Computed values

[r2SCAN-D4/SMD//B3LYP-D4 with no outer waters and a literature proton hydration energy] reaction [Al(HSO₄)(H₂O)₅]²⁺ ⇌ [Al(SO₄)(H₂O)₅]⁺ + H⁺ in aqueous solution, ligand, in any protonation state: sulfate (remark: the same calculation in ωB97M-V/SMD missed its lab check; the method's mean absolute error on like measurements is 4.0 log units): −log Ka at 25 °C = -8.9
[ωB97M-V/C-PCM//B3LYP-D4 with no outer waters and a literature proton hydration energy] the aqueous equilibrium [Cr(C6H5N3)(H2O)5]³⁺ ⇌ [Cr(C6H5N3)(OH)(H2O)4]²⁺ + H⁺, ligand, in any protonation state: benzotriazole (remark: the same calculation in ωB97M-V/SMD missed its lab check): −log Ka at 25 °C = -12.4
[ωB97M-V/SMD//B3LYP-D4 with no outer waters and a literature proton hydration energy] the aqueous equilibrium [WO(O2)2(OH)(H2O)]⁻ ⇌ [WO(O2)2(OH)2]²⁻ + H⁺, ligand, in any protonation state: peroxide (remark: this method missed its lab check; the method's mean absolute error on like measurements is 4.1 log units): −log Ka at 25 °C = 12.2, standard Gibbs energy of reaction (ΔrG°) at 25 °C = 69.8 kJ mol⁻¹
[r2SCAN-D4/SMD//B3LYP-D4 with 12 explicit outer waters] the aqueous equilibrium [Cu(NH3)(H2O)4]²⁺ ⇌ [Cu(NH3)(OH)(H2O)3]⁺ + H⁺ (remark: the same calculation in ωB97M-V/SMD missed its lab check; the method's mean absolute error on like measurements is 2.6 log units; a structure keeps a stray imaginary mode): −log Ka at 25 °C = 3.3
[PBE0-D3(BJ)/SMD//B3LYP-D4 with no outer waters and a literature proton hydration energy] reaction [SbF₂(OH)(H₂O)₂](aq) ⇌ [SbF₂(OH)₂]⁻(aq) + H₂O + H⁺(aq) (remark: the same calculation in ωB97M-V/SMD missed its lab check; the method's mean absolute error on like measurements is 4.1 log units): −log Ka at 25 °C = 5.1
[ωB97M-V/C-PCM//B3LYP-D4 with no outer waters and a literature proton hydration energy] ionization of C₇H₄NO₄⁻ to its conjugate base C₇H₃NO₄²⁻ and H⁺ in aqueous solution, ligand, in any protonation state: dipicolinate (remark: the same calculation in ωB97M-V/SMD missed its lab check): −log Ka at 25 °C = 11.2
[r2SCAN-D4/SMD//B3LYP-D4 with no outer waters and a literature proton hydration energy] formation of [FeCl₃(OH)]⁻ from [FeCl₃(H₂O)₃] in aqueous solution with release of 2 H₂O and one H⁺ (remark: the same calculation in ωB97M-V/SMD missed its lab check; the method's mean absolute error on like measurements is 4.0 log units): −log Ka at 25 °C = -1.7
[ωB97M-V/SMD//B3LYP-D4 with 12 explicit outer waters] reaction [Y(H₂O)₈]³⁺ ⇌ [Y(OH)(H₂O)₇]²⁺ + H⁺ in aqueous solution (remark: this method missed its lab check; the method's mean absolute error on like measurements is 1.6 log units): −log Ka at 25 °C = 6.4, standard Gibbs energy of reaction (ΔrG°) at 25 °C = 36.4 kJ mol⁻¹
[ωB97M-V/SMD//B3LYP-D4 with 12 explicit outer waters] [Cu(C₂H₄NO₂)(H₂O)] = [Cu(C₂H₄NO₂)(OH)]⁻ + H⁺ in aqueous solution, ligand, in any protonation state: glycinate (remark: this method missed its lab check; the method's mean absolute error on like measurements is 1.6 log units): −log Ka at 25 °C = 9.0, standard Gibbs energy of reaction (ΔrG°) at 25 °C = 51.4 kJ mol⁻¹
[ωB97M-V/C-PCM//B3LYP-D4 with no outer waters and a literature proton hydration energy] [FeF₃(H₂O)₃] = [FeF₃(OH)(H₂O)₂]⁻ + H⁺ in aqueous solution (remark: the same calculation in ωB97M-V/SMD missed its lab check): −log Ka at 25 °C = 4.7
[ωB97M-V/SMD//B3LYP-D4 with no outer waters and a literature proton hydration energy] the aqueous equilibrium [Cu(C3H4N2)(H2O)2]⁺ ⇌ [Cu(C3H4N2)(OH)] + H2O + H⁺, ligand, in any protonation state: imidazole (remark: this method missed its lab check; the method's mean absolute error on like measurements is 4.1 log units): −log Ka at 25 °C = 5.7, standard Gibbs energy of reaction (ΔrG°) at 25 °C = 32.7 kJ mol⁻¹
[LC-ωPBE-D3(BJ)/SMD//B3LYP-D4 with no outer waters and a literature proton hydration energy] reaction [Co(OH)₃(H₂O)]⁻(aq) ⇌ [Co(OH)₄]²⁻(aq) + H⁺(aq) (remark: the same calculation in ωB97M-V/SMD missed its lab check; the method's mean absolute error on like measurements is 4.1 log units): −log Ka at 25 °C = 18.6
[r2SCAN-D4/SMD//B3LYP-D4 with no outer waters and a literature proton hydration energy] the aqueous equilibrium [Ge(HO2)(OH)3(H2O)] ⇌ [Ge(HO2)(OH)4]⁻ + H⁺, ligand, in any protonation state: peroxide (remark: the same calculation in ωB97M-V/SMD missed its lab check; the method's mean absolute error on like measurements is 4.0 log units): −log Ka at 25 °C = 3.1
[PBE0-D3(BJ)/SMD//B3LYP-D4 with no outer waters and a literature proton hydration energy] [RuO(OH)₄] = [RuO₃(OH)(H₂O)]⁻ + H⁺ in aqueous solution (remark: the same calculation in ωB97M-V/SMD missed its lab check; the method's mean absolute error on like measurements is 4.1 log units): −log Ka at 25 °C = 8.5
[r2SCAN-D4/SMD//B3LYP-D4 with no outer waters and a literature proton hydration energy] [Hf(H₃SiO₄)(OH)₃(H₂O)₂] = [Hf(H₃SiO₄)(OH)₄(H₂O)]⁻ + H⁺ in aqueous solution, ligand, in any protonation state: silicate (remark: the same calculation in ωB97M-V/SMD missed its lab check; the method's mean absolute error on like measurements is 4.0 log units): −log Ka at 25 °C = 7.4
[r2SCAN-D4/SMD//B3LYP-D4 with 12 explicit outer waters] [Ag(OH)(H₂O)] = [Ag(OH)₂]⁻ + H⁺ in aqueous solution (remark: the same calculation in ωB97M-V/SMD missed its lab check; the method's mean absolute error on like measurements is 2.6 log units): −log Ka at 25 °C = 7.9
[ωB97M-V/C-PCM//B3LYP-D4 with no outer waters and a literature proton hydration energy] reaction [CeO(H₂O)₆]²⁺ ⇌ [Ce(OH)₃(H₂O)₄]⁺ + H⁺ in aqueous solution (remark: the same calculation in ωB97M-V/SMD missed its lab check): −log Ka at 25 °C = 1.1
[r2SCAN-D4/SMD//B3LYP-D4 with no outer waters and a literature proton hydration energy] reaction [MoO(O₂)₂(H₂O)₂](aq) ⇌ [MoO(O₂)₂(OH)]⁻(aq) + H₂O + H⁺(aq), ligand, in any protonation state: peroxide (remark: the same calculation in ωB97M-V/SMD missed its lab check; the method's mean absolute error on like measurements is 4.0 log units): −log Ka at 25 °C = -2.4
[PBE0-D3(BJ)/SMD//B3LYP-D4 with 12 explicit outer waters] the aqueous equilibrium [Ti(OH)3(H2O)3]⁺ ⇌ [Ti(OH)4(H2O)2] + H⁺ (remark: the same calculation in ωB97M-V/SMD missed its lab check; the method's mean absolute error on like measurements is 2.2 log units): −log Ka at 25 °C = 6.7
[LC-ωPBE-D3(BJ)/SMD//B3LYP-D4 with no outer waters and a literature proton hydration energy] reaction [In(NH₂OH)(H₂O)₅]³⁺ ⇌ [In(NH₂OH)(OH)(H₂O)₄]²⁺ + H⁺ in aqueous solution, ligand, in any protonation state: hydroxylamine (remark: the same calculation in ωB97M-V/SMD missed its lab check; the method's mean absolute error on like measurements is 4.1 log units): −log Ka at 25 °C = 0.3
[ωB97M-V/SMD//B3LYP-D4 with 12 explicit outer waters plus a DLPNO-CCSD(T) correction found without them] the aqueous equilibrium [Cd(NH2OH)(H2O)5]²⁺ ⇌ [Cd(NH2OH)(OH)(H2O)4]⁺ + H⁺, ligand, in any protonation state: hydroxylamine (remark: the same calculation in ωB97M-V/SMD missed its lab check; the method's mean absolute error on like measurements is 1.9 log units): −log Ka at 25 °C = 8.2
[PBE0-D3(BJ)/SMD//B3LYP-D4 with no outer waters and a literature proton hydration energy] aqueous-phase conversion of [Fe(C₆H₄O₂)(H₂O)₄]⁺ to [Fe(C₆H₄O₂)(OH)(H₂O)₃] with release of H⁺, ligand, in any protonation state: catecholate (remark: the same calculation in ωB97M-V/SMD missed its lab check; the method's mean absolute error on like measurements is 4.1 log units; a ligand is largely a radical, so the oxidation state is only formal): −log Ka at 25 °C = 8.9
[r2SCAN-D4/SMD//B3LYP-D4 with no outer waters and a literature proton hydration energy] aqueous equilibrium [Bi(C3H4N2)(H2O)7]³⁺ ⇌ [Bi(C3H4N2)(OH)(H2O)4]²⁺ + 2 H2O + H⁺, ligand, in any protonation state: pyrazole (remark: the same calculation in ωB97M-V/SMD missed its lab check; the method's mean absolute error on like measurements is 4.0 log units): −log Ka at 25 °C = -1.8
[ωB97M-V/C-PCM//B3LYP-D4 with no outer waters and a literature proton hydration energy] the aqueous equilibrium [VF(H2O)5]²⁺ ⇌ [VF(OH)(H2O)4]⁺ + H⁺ (remark: the same calculation in ωB97M-V/SMD missed its lab check): −log Ka at 25 °C = -7.7
[r2SCAN-D4/SMD//B3LYP-D4 with 12 explicit outer waters] reaction [In(NH₃)₃(H₂O)₃]³⁺ ⇌ [In(NH₃)₃(OH)(H₂O)₂]²⁺ + H⁺ in aqueous solution (remark: the same calculation in ωB97M-V/SMD missed its lab check; the method's mean absolute error on like measurements is 2.6 log units): −log Ka at 25 °C = 2.3
[r2SCAN-D4/SMD//B3LYP-D4 with 12 explicit outer waters] dissociation of aqueous C₁₀H₁₇N₂O₈⁺ into H⁺ and C₁₀H₁₆N₂O₈, ligand, in any protonation state: ethylenediaminetetraacetate (remark: the method's mean absolute error on like measurements is 2.0 log units): −log Ka at 25 °C = 2.5
[PBE0-D3(BJ)/SMD//B3LYP-D4 with no outer waters and a literature proton hydration energy] aqueous-phase conversion of [Ni(OH)(H₂O)₅]⁺ to [Ni(OH)₂(H₂O)₄] with release of H⁺ (remark: the same calculation in ωB97M-V/SMD missed its lab check; the method's mean absolute error on like measurements is 4.1 log units): −log Ka at 25 °C = 15.8
[PBE0-D3(BJ)/SMD//B3LYP-D4 with 12 explicit outer waters] aqueous equilibrium [Ir(OH)5(H2O)]²⁻ ⇌ [Ir(OH)6]³⁻ + H⁺ (remark: the same calculation in ωB97M-V/SMD missed its lab check; the method's mean absolute error on like measurements is 2.2 log units): −log Ka at 25 °C = 13.6
[ωB97M-V/SMD//B3LYP-D4 with 12 explicit outer waters plus a DLPNO-CCSD(T) correction found without them] [Hf(HO₂)(OH)₃(H₂O)₂] = [Hf(O₂)(OH)₃(H₂O)₂]⁻ + H⁺ in aqueous solution, ligand, in any protonation state: peroxide (remark: the same calculation in ωB97M-V/SMD missed its lab check; the method's mean absolute error on like measurements is 1.9 log units): −log Ka at 25 °C = 4.8
[ωB97M-V/SMD//B3LYP-D4 with no outer waters and a literature proton hydration energy] the aqueous equilibrium [Ni(C4H4O6)(H2O)5] ⇌ [Ni(C4H3O6)(H2O)3]⁻ + 2 H2O + H⁺, ligand, in any protonation state: L-tartrate (remark: this method missed its lab check; the method's mean absolute error on like measurements is 4.1 log units): −log Ka at 25 °C = 8.8, standard Gibbs energy of reaction (ΔrG°) at 25 °C = 50.4 kJ mol⁻¹
[LC-ωPBE-D3(BJ)/SMD//B3LYP-D4 with no outer waters and a literature proton hydration energy] [Zr(HPO₄)(OH)₂(H₂O)₃] = [Zr(HPO₄)(OH)₃(H₂O)₂]⁻ + H⁺ in aqueous solution, ligand, in any protonation state: phosphate (remark: the same calculation in ωB97M-V/SMD missed its lab check; the method's mean absolute error on like measurements is 4.1 log units): −log Ka at 25 °C = 4.3
[ωB97M-V/SMD//B3LYP-D4 with 12 explicit outer waters plus a DLPNO-CCSD(T) correction found without them] H⁺ release from C₄H₇NO₄ forming C₄H₆NO₄⁻ in aqueous medium, ligand, in any protonation state: iminodiacetate (remark: the method's mean absolute error on like measurements is 1.0 log units): −log Ka at 25 °C = 4.8